crystal & symmetry & functional & remark & energy of mixing from SrMg2Bi2 and SrMg2Sb2 in the I4/mmm structure [meV/atom] \\
\hline
SrMg2BiSb & Cmcm & r2SCAN & doubtful: the cell and its end members may not have kept one structure & 1.218 \\
Sr$_{2}$Mg$_{4}$BiSb$_{3}$ & Amm2 & HSE06 & doubtful: the cell and its end members may not have kept one structure & 1.063 \\